Computed values

Q: What does PBEsol give for Cu₂MnSnSe₂S₂ (P4̄2₁m) ((2,2) superlattice)?
A: The calculated band gap is 0.00 eV.